Calculated properties

| Formula | Symmetry | Case | Method | Bulk modulus [GPa] | experiment |
|---|---|---|---|---|---|
| Ca2PbO3 (calcium lead oxide) | P-3m1 | - | r²SCAN | 109 | - |
| Ag2NiGeSe4 | Pmn21 | - | SevenNet-0 (machine-learned potential) | 47 | - |
| Li-Zr-Ir-Sn compound LiZrIrSn | F-43m | - | r²SCAN | 149 | - |
| Cd5BeS5Te | P3m1 | - | GGA-PBEsol | 58 | - |
| WRu2Zn | Fm-3m | - | r²SCAN | 281 | - |
| Ba2Sc2O5 (barium scandium oxide) | P4/mmm | at 20 GPa | PET-MAD-S 1.6 (machine-learned potential) | 190 | - |
| perovskite cadmium titanate | Pnma | - | r²SCAN | 211 | bulk modulus = 212 GPa (perovskite, adiabatic aggregate value) |
| Cu4SnSb (copper tin antimonide) | P4mm | - | HSE | 91 | - |